compound & system & theory & remark & result \\
\hline
unsupported 6-cation-layer (001) slab cleaved from ferroelectric o-ZrO2 (Pca21) & polar axis along c, uptake of 4 H2O per face per 27 Å² cell, face polarity as cut & r2SCAN+rVV10 & not checked against measurements; the film left that phase as it relaxed, and what it became depends on the search & ECoN in cation layer 1 (numbered from the positive face of the polarization) 6.7; ECoN in cation layer 2 (numbered from the positive face of the polarization) 6.7; ECoN in cation layer 3 (numbered from the positive face of the polarization) 6.7; ECoN in cation layer 4 (numbered from the positive face of the polarization) 6.7; ECoN in cation layer 5 (numbered from the positive face of the polarization) 6.7; ECoN in cation layer 6 (numbered from the positive face of the polarization) 6.8 \\
unsupported 3-cation-layer (111) slab cleaved from ferroelectric o-HfO2 (Pca21) & bulk P ∥ c, clean slab & r2SCAN+rVV10 & not checked against measurements & ECoN in cation layer 1 (numbered from the positive face of the polarization) 5.6; ECoN in cation layer 2 (numbered from the positive face of the polarization) 6.7; ECoN in cation layer 3 (numbered from the positive face of the polarization) 5.7 \\